Simulation summary

Calculations on the reaction [C5H7O2]* + Hf(MeCp)2Me2 → Me* + [C5H7O2]Hf(MeCp)2Me (Hf(MeCp)2Me2 = dimethylbis(methylcyclopentadienyl)hafnium) at a full inhibitor layer of acetylacetone (enol) (bound by Hacac + NH2* → C5H7O2* + NH3; 3.4 per nm²) on amorphous Si3N4 with 4.3 NH2 and 4.3 NH per 100 Å² of surface (A = 1.16 nm², P = 10 Pa) with transition-state theory on ωB97M-V//r2SCAN+rVV10 (remark: not checked against measurements; from a constrained structure, not a true saddle; its edge-sharing tetrahedra may be unusually reactive; one patch of a glass that a learned potential made; the slab has a lower form; with estimated vibrations) yield a Arrhenius activation energy of the reaction from the adsorbed state (250 °C) of 4.27 eV, a log10 of the rate constant of the reaction from the adsorbed state in s⁻¹ (250 °C) of -29.8 and a log10 of the reaction probability per collision (250 °C) of -40.8. With a mean-field microkinetic model on rev-vdW-DF2 (worse than guessing on published processes), we obtain for thermal ALD of Mo3Si on Si-terminated Mo3Si(110) from Mo(CO)6, then Si2H6 (doses: 10 Pa for 2 s then 100 Pa for 10 s, with 5 s purges) (remark: this model missed its lab check; growth from the precursor alone may be false; the model has no sink for the precursor's carbon, so any that stays limits growth; no growth of Mo3Si; that may be false, as this functional puts deposition too far uphill) a net Mo growth per cycle (100 °C) of 0.00 atoms/nm², a net Si growth per cycle (100 °C) of 0.00 atoms/nm², a net Mo growth per cycle (200 °C) of 0.00 atoms/nm², a net Si growth per cycle (200 °C) of 0.00 atoms/nm², a net Mo growth per cycle (300 °C) of 0.0050 atoms/nm² and a net Si growth per cycle (300 °C) of 0.010 atoms/nm². With rev-vdW-DF2, we obtain for gaseous Y(C12H19N2)(C5H5)2 (C12H19N2 has SMILES CC(C)N=C([N-]C(C)C)C1=CC=CC1) (from the crystal with space group P21/c, 4 formula units per primitive cell) a dipole moment of 2.59 D, a mean Y-N bond length of 2.335 Å and a mean Y-C bond length of 2.655 Å. Calculations on Ta(CH3)Cl* → Ta(CH3)* + Cl* on the Al-terminated Al3Ta(110) surface with r2SCAN+rVV10//rev-vdW-DF2 (remark: this method puts whole depositions too far uphill) yield a reaction energy (each species adsorbed separately) of 0.76 eV. Calculations on a complex of a F dopant on an O site and interstitial H (F_O–H_i) in low quartz (SiO2) (charge 0, atom: Si with 1 H at 1.44 Å and 3 O at 1.60 to 1.63 Å, 1.4 Å from the defect) with r2SCAN ΔSCF (remark: such values missed their lab check; the frozen core may make Si's shifts 10 to 20% too large) yield a core-level Si 2p binding-energy shift (relative to the perfect crystal) of -0.96 eV, an initial-state part of the Si 2p shift (relative to the perfect crystal) of -0.81 eV and a final-state (screening) part of the Si 2p shift (relative to the perfect crystal) of -0.15 eV. With harmonic transition-state theory on r2SCAN+rVV10//rev-vdW-DF2, we obtain for SiBrCl(ads) → SiBr(ads) + Cl(ads) on Si-terminated tetragonal MoSi2(112) (remark: the same calculation in rev-vdW-DF2 missed its lab check on barriers) a log10 of the forward rate constant in s⁻¹ (200 °C) of 8.8, a log10 of the forward rate constant in s⁻¹ (300 °C) of 9.4 and a log10 of the forward rate constant in s⁻¹ (400 °C) of 9.9. With a collision-limit estimate on ωB97M-V//PBE0-D3(BJ), we obtain for the gas-phase reaction Mg(NCO)2 → Mg(NCO) + NCO (remark: not checked against measurements) a log10 of an upper bound on the high-pressure rate constant in s⁻¹ (200 °C) of -32.6, a log10 of an upper bound on the high-pressure rate constant in s⁻¹ (300 °C) of -23.6 and a log10 of an upper bound on the high-pressure rate constant in s⁻¹ (400 °C) of -17.3. With CCSD(T)//ωB97X-D3(BJ), we obtain for the gas-phase ion-pair formation e⁻ + HfCpH3 → HfCpH2⁺ + H⁻ + e⁻ (remark: not checked against measurements) a thermochemical threshold energy at 0 K of 9.00 eV. Calculations on an O atom (bonded to 3 Ga; 2.36 Å from the defect) at an O vacancy holding two H (charge 0; as two H on metals; the missing O was bonded to 3 Ga; nearest metals Ga at 1.8 Å, Ga at 1.8 Å, Ga at 2.5 Å, Ga at 3.1 Å and Ga at 3.5 Å) in non-crystalline Ga2O3 with r2SCAN (remark: not checked against measurements; a learned potential made the glass; with the core hole its sign may differ) yield an initial-state O 1s binding-energy shift (relative to its element's mean in the defect-free film) of 0.31 eV and an initial-state O 1s binding-energy shift (relative to the same atom without the defect) of 0.33 eV. Calculations on substitutional Mo on the Ta site in amorphous TaN (averaged over the different sites) with r2SCAN (remark: not checked against measurements; a learned potential made the glass; some hops don't start from their lowest state; some hops differ from the host atom's; sites were chosen for an easy hop of the host's atom) yield a binding energy to a neighbouring Ta vacancy (positive if they attract) of -0.32 eV. Calculations on ordered S-for-As substitution (1 per 8 As sites) in GaAs (space group No. 216) (Ga8As7S (F-43m), uncharged cell) with RPBE yield a mean lattice constant a (of the host's cell) of 5.826 Å. With HSE06, we obtain for Ge on Al's site in alpha-Al2O3 (space group R-3c) (charge 0, spin 1/2, about C3 symmetry, nucleus: Al with 6 O at 1.85 to 1.97 Å, 3.59 Å from the atom with the most spin, mean of 3 alike) (remark: this charge is never the stable one) a quadrupole coupling eQVzz/h of ²⁷Al of 2.28 MHz, a field-gradient asymmetry η of 0.67, a net spin on the atom (in its Voronoi cell) of 0.002 electrons, a net s spin on the atom (in its PAW sphere) of 0.001 electrons, a net p spin on the atom (in its PAW sphere) of 0.001 electrons and a net d spin on the atom (in its PAW sphere) of 0.001 electrons. With r2SCAN+rVV10, we obtain for monoclinic ZrO2 of space group P21/c doped with Al at a 6.25% cation-site fraction and F at a 3.12% anion-site fraction (fully relaxed, single Zr30Al2O62F2 SQS) (remark: not checked against measurements) a theoretical band gap (counting any defect levels) of 4.15 eV. With B2GP-PLYP-D3(BJ)//ωB97X-D3(BJ), we obtain for gaseous Mo(CO)(CNMe) (name: carbonyl(methyl isocyanide)molybdenum) (remark: a ground state's spin is unsure) a vertical ionization energy of 6.65 eV. When Mo (bcc, Im-3m) is measured, the work function is 4.3 eV (approximate). Calculations on the (523) surface plane of Mo (space group No. 229) (miscut from (211), without reconstruction) with LDA on rescaled PBEsol geometries (remark: not checked against measurements) yield a work function of 4.45 eV. With rev-vdW-DF2, we obtain for Ta((CH3)3CN)(N(CH3)2)3(NH2) adsorbed on N-terminated ε-TaN(10-11) a net Bader charge on the adsorbate of -0.64 e, a work function change on adsorption (one adsorbate per 1.96 nm²) of -0.83 eV and a highest harmonic wavenumber of the adsorbate of 3405 cm-1.